Simulation summary

Within transition-state theory on optB88-vdW//r2SCAN+rVV10, the reaction [S]* + Ta(NMe2)5 → NMe2* + [S]Ta(NMe2)4 (Ta(NMe2)5 = pentakis(dimethylamido)tantalum) at a full inhibitor layer of butanethiol (bound by BuSH → C4H9* + S* + ½ H2; 2.7 per nm²) on W (110), bare (1.48 nm² cell, gas at 10 Pa) (remark: not checked against measurements; with estimated vibrations) is found to have a log10 of the net rate per site in s⁻¹, ignoring competing reactions (150 °C) of -33.2, a log10 of the net rate per site in s⁻¹, ignoring competing reactions (250 °C) of -26.4 and a log10 of the net rate per site in s⁻¹, ignoring competing reactions (350 °C) of -21.8. a neutral Ge atom interacting with a neutral Se atom in vacuum (lowest electronic state found, the interaction energy over the bare nuclei's repulsion) was studied in scalar-relativistic r2SCAN (remark: not checked against measurements), where its screening function (1.2 Å apart) equals 0.00346, its screening function (1.3 Å apart) equals 0.00228, its screening function (1.4 Å apart) equals 0.00140, its screening function (1.5 Å apart) equals 0.000742, its screening function (1.6 Å apart) equals 0.000254 and its screening function (1.8 Å apart) equals -0.000352. Within HSE06 on r2SCAN+rVV10 geometries, α-PbO2-type TiO2 with 2 Zr substituted for Ti per 8 formula units (one quasi-random cell, stress-free, space group Pc) (remark: not checked against measurements; the α-PbO2-type cell's phonons weren't tested) is found to have a calculated band gap of 4.50 eV. Within r2SCAN+rVV10, a 5-atom W cluster on monolayer 1T-HfS2 (remark: this method missed its lab check; reactions weren't searched for, so a lower one may exist) is found to have an energy of a form that breaks surface bonds, relative to the lowest intact form of -2.01 eV.